Computed values

amorphous hydrogenated silicon carbide (a-SiC:H) containing 42 at.% hydrogen (Si₄₀C₄₄H₆₀ model), reaction Si-H + HBr → Si-Br + H2 of one molecule with one Si-H bond, attacked site SiH_1C_1Si_2, representative 1.48 Å bond, leaving H bound to 1 Si by PBE0-D3(BJ) on r2SCAN+rVV10 geometries (remark: barely checked against measurements; the glass is a bond-switching model; other bonds change too; probably about 0.2 eV too low, to judge by coupled cluster on molecules; the highest of 2 saddles; the molecule is no longer intact at the start; a higher saddle may lie on the way) => activation energy relative to the molecule's lowest-energy state next to the bond 1.94 eV
hydroxylated alpha-Al₂O₃(11̄02), 4.1 terminal OH nm⁻² and 4.1 bridging OH nm⁻², ordered monolayer of the aminosilane C8H21NSi (O-H* + R-SiMe2(NMe2) → O-SiMe2R* + HNMe2, R = butyl), packing density 2.05 molecules/nm², 1 per supercell by BEEF-vdW on rev-vdW-DF2 geometries (remark: not checked against measurements) => grafting energy per molecule from the vapour onto the ungrafted surface (favourable when negative) -1.18 eV
baddeleyite-type hafnium oxide, W_Hf-Ba_Hf pair, charge +1, spin 1/2, about C1 symmetry, nucleus: O with 3 Hf at 2.01 to 2.88 Å, 1 O at 2.03 Å and 1 Ba at 2.45 Å, 2.03 Å from the atom with the most spin by HSE06 hybrid DFT (remark: a lower, rearranged state exists) => ¹⁷O A-tensor eigenvalue of smallest magnitude 2.61 MHz, principal component of A(¹⁷O) with the second-largest magnitude 4.23 MHz, oxygen-17 hyperfine interaction tensor eigenvalue farthest from zero -207 MHz, core-polarization contribution to the ¹⁷O isotropic hyperfine coupling constant 60.4 MHz
monoclinic (P21/c) Hf0.25Zr0.75O2 with Y on 6.25% of the cation sites and compensating vacancies on 1.56% of the O sites, stress-free, one quasi-random Zr23Hf7Y2O63 cell by r2SCAN+rVV10 => shortest cell edge in the pseudocubic setting 5.161 Å, pseudocubic lattice parameter b_pc, with a_pc ≤ b_pc ≤ c_pc 5.216 Å, maximum pseudocubic lattice parameter 5.323 Å
interstitial F in the subsurface of Si-terminated NiSi₂(111), least strongly bound atom of the F adlayer (5.9 nm⁻², 3 per cell), lowest-energy site at a depth of 2.58 to 5.16 Å, other adatoms remaining on the surface by rev-vdW-DF2 => maximum host-atom displacement induced by all F atoms in the cell 0.19 Å, host-lattice strain energy per cell due to all F atoms 0.24 eV
the gas-phase ligand exchange Ti(N(CH3)2)2Cl2 + AlCl3 → Ti(N(CH3)2)Cl3 + Al(N(CH3)2)Cl2 by collision-limit rate theory on ωB97M-V//ωB97X-D3(BJ) (remark: not checked against measurements; no saddle was found, and the real rate may be far lower; the pair may be trapped as a complex) => upper-bound log₁₀[k_∞(100 °C)/(cm³ molec⁻¹ s⁻¹)] -10.1, upper-bound log₁₀[k_∞(200 °C)/(cm³ molec⁻¹ s⁻¹)] -10.0, upper-bound log₁₀[k_∞(300 °C)/(cm³ molec⁻¹ s⁻¹)] -9.9, upper-bound log₁₀[k_∞(400 °C)/(cm³ molec⁻¹ s⁻¹)] -9.8
Na segregated to the coincidence interface between Cu(111) and Ru(0001), 0.72 nm² of interface per solute atom, supercell with 13:12 surface cells, rotation angle 16.1°, in-plane strains in Ru of -2.7% and -2.7% by r2SCAN meta-GGA (remark: this method missed its lab check; an idealized interface, with no sites tried inside the Ru; the conductor would break within itself first) => effect of solute on work of separation, per solute atom, Rice-Wang (positive = cohesion-enhancing, negative = embrittling), Cu-side fracture surface carrying the solute -2.35 eV, segregation-induced change in ideal work of fracture per unit area, solute ending up on the Cu fracture surface -0.52 J m⁻²
gallium phosphide (GaP), Sn_P center, charge 0, spin 1/2, about C1 symmetry, nucleus: P with 4 Ga at 2.36 to 2.38 Å, 3.82 Å from the atom with the most spin by PBEsol on HSE06 geometries => spin-up minus spin-down electron count in the atom's Voronoi cell 0.052 electrons